Computed values

Crystal & Space group & Theory & Plasma frequency [eV] & Rms Fermi velocity [×10⁵ m/s] & Resistivity times mean free path [×10⁻¹⁶ Ω m²] & Lowest plasma frequency [eV] & Highest plasma frequency [eV] & Resistivity times mean free path along best axis [×10⁻¹⁶ Ω m²] \\
\hline
tetragonal Rh1 Sn1 Sr1 & P4/nmm & r2SCAN+rVV10 & 3.41 & 4.27 & 19.0 & 3.14 & 3.54 & 17.1 \\
Ba3Pt7B2 & R-3m & r2SCAN & 2.95 & 5.37 & 31.5 & 2.34 & 3.89 & 19.7 \\
tetragonal Ca1 Cu1 P2 Pd1 & I-4m2 & r2SCAN & 4.53 & 7.86 & 18.8 & 4.45 & 4.70 & 17.8 \\
monoclinic Bi2 Ga1 In7 & C2/c & r2SCAN+rVV10 & 4.10 & 6.57 & 21.0 & 3.84 & 4.52 & 18.4 \\